First-principles data

crystal	system	method	remark	core-level W 4f7/2 binding energy (from the Fermi level, calibrated to one measured line) [eV]	core-level W 4f7/2 binding-energy shift (relative to the substrate's own line) [eV]
clean W(110)	surface W atom (bonded to 10 W, and to 2 Cl of the adsorbate; 0.1 Å above the adsorbate-free surface's top heavy atom) beside reacted SnCl4 (split into Sn (on W) and 4 × Cl (on W)), coverage 0.88 per nm²	PBEsol ΔSCF on r2SCAN+rVV10 geometries	its lab check passed, but had no case like this; other products may be lower	31.46	0.07